{"compound": "LiZrCu4", "space_group": "F-43m", "method": "r2SCAN meta-GGA", "shear elastic modulus [GPa]": 53, "tensile modulus [GPa]": 140}
{"compound": "Bi4SnS7", "space_group": "P-3m1", "method": "HSE06+D3", "net magnetization [μB per atom]": 0.00}
{"compound": "G-phase Mg6Ni16Si7 (100)", "system": "treated as non-magnetic", "method": "r2SCAN meta-GGA", "specific surface energy [J/m^2]": 2.08}
{"compound": "Li2CdZnP2", "space_group": "R3m", "method": "HSE06 hybrid DFT", "theoretical bandgap energy [eV]": 1.81}
{"compound": "Co3Ge2 (10-11)", "space_group": "R-3m", "method": "r2SCAN meta-GGA", "specific surface energy [J/m^2]": 1.40}
{"compound": "BeGeAsP", "space_group": "Cc", "method": "derived from a search for surface states (r2SCAN)", "fraction of the bulk semilocal band gap retained at the surface [%]": 57}
{"compound": "Bi3GaTa12O36 (100)", "space_group": "Cm", "method": "r2SCAN meta-GGA", "specific surface energy [J/m^2]": 0.70}
{"compound": "Pb4Sn11MoTe16 (100)", "space_group": "I4/mmm", "method": "r2SCAN+rVV10", "specific surface energy [J/m^2]": 0.35}
{"compound": "TaV2F", "space_group": "Cmcm", "system": "no spin", "method": "r2SCAN meta-GGA", "mass per unit volume [g/cm³]": 8.87, "cohesive energy per atom [eV atom⁻¹]": 4.80, "density of states at the Fermi level [per eV per atom]": 1.043}
{"compound": "SrCu4In2", "space_group": "I4/mcm", "method": "r2SCAN meta-GGA", "shear elastic modulus [GPa]": 26, "tensile modulus [GPa]": 70}
{"compound": "CuRhTe4", "space_group": "P21/c", "method": "r2SCAN meta-GGA", "shear elastic modulus [GPa]": 42, "tensile modulus [GPa]": 106}
{"compound": "BiZrO4", "space_group": "P-1", "system": "(010) surface", "method": "r2SCAN meta-GGA", "specific surface energy [J/m^2]": 0.81}
{"compound": "BaSBr", "space_group": "P21/c", "method": "HSE06 hybrid DFT", "theoretical bandgap energy [eV]": 2.92}
{"compound": "Fe7Ni3", "space_group": "C2/m", "system": "beryllium in an interstitial position", "method": "r2SCAN meta-GGA", "binding energy of an extra beryllium atom to the host lattice [eV]": -1.46, "partial atomic volume of a single added Be atom [Å^3]": 10.9, "Be-induced change in net cell magnetic moment (one atom added) [μ_B]": -1.09}
{"compound": "Sr5Sn2Bi", "space_group": "I4/mcm", "system": "(102) surface", "method": "r2SCAN meta-GGA", "electron work function [eV]": 2.92}
{"compound": "Cd2Sn3O8", "space_group": "C2/m", "method": "r2SCAN meta-GGA", "E_form [eV atom⁻¹]": -1.66}